DFT results

r2SCAN meta-GGA gives Ru substituting for Al (Ru_Al) in alpha-Al2O3 in R-3c (charge -1, atom: Al with 6 O at 1.80 to 2.00 Å, 3.3 Å from the defect) a ground-state partial charge on aluminum from Bader analysis of 2.51 e and a Bader charge difference Δq of Al (defective minus pristine crystal) of 0.00 e.
r2SCAN on r2SCAN+rVV10 geometries predicts that an Al atom (bonded to O and 2 C, and to N of the surface) of intact adsorbed AlMe2(OiPr) on AlN(0001) with 75% NH2 and 25% NH3 on the top-layer Al sites (adsorbed at an areal density of 1.00/nm²) (remark: the slab has an unscreened polarization field) has a Bader effective charge of aluminum in the ground state of 2.36 e, a Bader charge on Al in the core-hole state, including the charge of the hole of 2.54 e and a number of electrons gained by the adsorbate on core-hole formation from Bader analysis, which overestimates the charge transfer of 0.21.
r2SCAN on r2SCAN+rVV10 geometries gives a surface Al atom (bonded to 6 Ru and 3 Al, and to O of the adsorbate; 0.1 Å above the adsorbate-free surface's top heavy atom) beside intact adsorbed COS on bare RuAl(110) (coverage 1.00 per nm²) (remark: at best metastable, as a reacted form is lower) a Bader effective charge of aluminum in the ground state of 2.00 e and a Bader charge on Al in the core-hole state, including the charge of the hole of 0.86 e.
r2SCAN meta-GGA gives Al substituting for Sn adjacent to an O vacancy defect (Al_Sn–Vac_O) in rutile SnO2 in P4_2/mnm (charge +1, atom: Al with 5 O at 1.77 to 1.92 Å, part of the defect) a ground-state partial charge on aluminum from Bader analysis of 2.50 e.
r2SCAN meta-GGA gives an added Al atom in a-Y2Si2O7 (charge state q = +1, lowest-energy site per supercell, averaged over supercells) (remark: a learned potential made the glass) an atoms-in-molecules (AIM) charge on Al of 2.58 e and a total spin moment of the cell of 0 Bohr magnetons.
r2SCAN on r2SCAN+rVV10 geometries gives an Al atom (bonded to O and 2 C, and to Si and 2 Ti of the surface) of intact adsorbed AlMe2(OiPr) on bare TiSi2 (001) substrate (C54 phase) (adsorbed at an areal density of 0.64/nm²) (remark: the thin slab distorts; the surface is metastable, as it has a lower form; a bond of the surface opens) a Bader effective charge of aluminum in the ground state of 2.19 e, a Bader charge on Al in the core-hole state, including the charge of the hole of 1.61 e and a number of electrons gained by the adsorbate on core-hole formation from Bader analysis, which overestimates the charge transfer of 1.25.
r2SCAN on r2SCAN+rVV10 geometries predicts that a surface Al atom (bonded to 6 Al, and to Cl and Mo of the adsorbate; 0.3 Å above the adsorbate-free surface's top heavy atom) beside the adsorbed product of the step MoCl5 → MoCl4* + Cl* on uncovered (111) face of aluminum (adsorbed at an areal density of 0.91/nm²) (remark: the product may have lower forms) has a Bader effective charge of aluminum in the ground state of 0.79 e and a Bader charge on Al in the core-hole state, including the charge of the hole of -0.43 e.
r2SCAN meta-GGA predicts that an added Al atom in a-La2O3 (charge state q = +3, lowest-energy site per supercell, averaged over supercells) (remark: a learned potential made the glass) has an atoms-in-molecules (AIM) charge on Al of 2.55 e and a total spin moment of the cell of 0 Bohr magnetons.
r2SCAN meta-GGA predicts that an interstitial Al atom (Al_i) in MoN in Pnma has a partial charge on aluminum from Bader analysis of 2.39 e, a local magnetic moment on Al of 0.0 Bohr magnetons, a defect relaxation volume of 14.9 Å^3 and a shortest Al-N interatomic distance of 1.79 angstrom.
r2SCAN meta-GGA gives Al substituting for N (Al_N) in Nb4N3 in I4/mmm (most favorable crystallographically distinct site) a partial charge on aluminum from Bader analysis of 0.17 e, a local magnetic moment on Al of 0.0 Bohr magnetons, a defect relaxation volume of 13.4 Å^3 and a shortest Al-Nb interatomic distance of 2.39 angstrom.
r2SCAN meta-GGA gives Al substituting for Hf (Al_Hf) in HfN in Fm-3m a partial charge on aluminum from Bader analysis of 2.52 e, a local magnetic moment on Al of 0.0 Bohr magnetons, a defect relaxation volume of -5.0 Å^3 and a shortest Al-N interatomic distance of 2.12 angstrom.
r2SCAN meta-GGA predicts that amorphous Ta50N32O18 with one Ta atom replaced by Al (averaged over the different sites) (remark: a learned potential made the glass) has an atoms-in-molecules (AIM) charge on Al of 2.01 e, a QTAIM atomic volume of Al of 6.1 Å^3, an Al magnetic moment of 0.0 Bohr magnetons and a first-neighbour distance of the Al atom of 1.93 angstrom.
r2SCAN+rVV10 gives one Al atom on free-standing monolayer h-BN with a divacancy (where it lands) an atoms-in-molecules (AIM) charge on Al of 2.30 e, a site-projected moment of Al (Hirshfeld scheme) of 0.20 Bohr magnetons, a total spin moment of the cell of 1 Bohr magnetons, a nearest-neighbor Al–N distance of 1.78 angstrom and a nearest-neighbor Al–B distance of 2.19 angstrom.
r2SCAN meta-GGA predicts that Cd-site Al at the (111) ISF in CdTe in F-43m (q = +1) has a Q_Bader(Al), site nearest the fault plane of 2.00 e, a dNN(Al), site closest to fault plane of 2.666 angstrom, a Bader charge of Al far from the fault of 2.00 e and a dNN(Al) far from the fault of 2.666 angstrom.
r2SCAN on r2SCAN+rVV10 geometries gives an Al atom (bonded to 2 C and Cl, and to O of the surface) of intact adsorbed AlMe2Cl on clean MgO(100) surface (adsorbed at an areal density of 0.71/nm²) a Bader effective charge of aluminum in the ground state of 2.34 e, a Bader charge on Al in the core-hole state, including the charge of the hole of 2.47 e and a number of electrons gained by the adsorbate on core-hole formation from Bader analysis, which overestimates the charge transfer of 0.20.
r2SCAN (VASP) gives C-site Al at the (111) ISF in C in Fd-3m (q = -1) a Q_Bader(Al), site nearest the fault plane of 2.3 e, a distance from Al on the site closest to the fault plane to its nearest C neighbor of 1.780 angstrom, a distance of the Al atom from its nominal position when occupying the site nearest the fault plane of 0.01 angstrom, a Bader charge of Al far from the fault of 2.3 e, a smallest aluminum–carbon separation well away from the fault of 1.770 angstrom and an off-site shift Δr(Al) at a site remote from the fault of 0.00 angstrom.
r2SCAN+rVV10 gives Al single atom on pristine 1T-phase TiS2 monolayer, free-standing (where the atom settles on the sheet) an atoms-in-molecules (AIM) charge on Al of 1.76 e and a nearest-neighbor Al–S distance of 2.26 angstrom.
r2SCAN+rVV10 gives single Al atom on suspended single-layer 1T-HfS2 with one V_S in the top face (adsorbed from below) an atoms-in-molecules (AIM) charge on Al of 0.96 e, a site-projected moment of Al (Hirshfeld scheme) of 0.00 Bohr magnetons, a total spin moment of the cell of 1 Bohr magnetons and a nearest-neighbor Al–S distance of 2.61 angstrom.
r2SCAN meta-GGA gives an extra Al atom in FSG dielectric (SiOF) (7% F) (charge state 0, averaged over cells) (remark: the glass is a bond-switching model; charge or spin leaves the guest in some cells) a Bader charge of Al at the migration saddle point of 1.09 e, a total magnetisation at the diffusion saddle point of 1 Bohr magnetons, a nearest-neighbor distance of Al at the transition state of migration of 1.89 angstrom and a network deformation energy of the glass in the activated state of the diffusion hop of 4.97 eV.
r2SCAN meta-GGA predicts that Al substituting for Rh at the (111) coherent twin boundary in Rh in Fm-3m has a Q_Bader(Al), site nearest the fault plane of 2.11 e, a dNN(Al), site closest to fault plane of 2.678 angstrom, a Bader charge of Al far from the fault of 2.12 e, a dNN(Al) far from the fault of 2.672 angstrom and a V_rel (far from the fault) of -0.2 Å^3.
r2SCAN meta-GGA gives Al substituting for In at the (111) coherent twin boundary in InAs in F-43m (rotation-type twin, total supercell charge 0) a Q_Bader(Al), site nearest the fault plane of 2.06 e, a dNN(Al), site closest to fault plane of 2.496 angstrom, a Bader charge of Al far from the fault of 2.06 e, a dNN(Al) far from the fault of 2.494 angstrom and a V_rel (far from the fault) of -12.9 Å^3.
r2SCAN on r2SCAN+rVV10 geometries gives an Al atom (in C4H10Al; bonded to 2 C, and to 2 Si of the surface) of reacted AlEt3 (split into C4H10Al (on Si) and C2H5 (on Si)) on clean Si(100)-p(2×2) with buckled dimers (adsorbed at an areal density of 0.85/nm²) (remark: other products may be lower) a Bader effective charge of aluminum in the ground state of 2.08 e, a Bader charge on Al in the core-hole state, including the charge of the hole of 1.41 e and a number of electrons gained by the adsorbate on core-hole formation from Bader analysis, which overestimates the charge transfer of 1.15.
r2SCAN meta-GGA gives an added Al atom in a-Zn2SiO4 (charge state q = +1, lowest-energy site per supercell, averaged over supercells) (remark: a learned potential made the glass; charge or spin leaves the guest in some cells) an atoms-in-molecules (AIM) charge on Al of 2.59 e and a total spin moment of the cell of 0 Bohr magnetons.
r2SCAN on r2SCAN+rVV10 geometries gives an Al atom (bonded to 2 C and 2 Cl; one of 2 alike) of gaseous chlorodimethylaluminium dimer ([AlMe2Cl]2) (isolated gas-phase molecule) a Bader effective charge of aluminum in the ground state of 2.29 e and a Bader charge on Al in the core-hole state, including the charge of the hole of 2.33 e.